At the DFT-HSE06 level, a Si vacancy with added H near the interface of SiO2 on the polar faces of 4H-SiC (3.2 Å inside 4H-SiC from interface 1, SiO2/4H-SiC on the (0001) Si face) (remark: one site in one model; this method missed its lab check) shows a transition level above valence band of 4H-SiC (-1/-2) of 2.05 eV and a transition level above valence band of 4H-SiC (-2/-3) of 2.64 eV.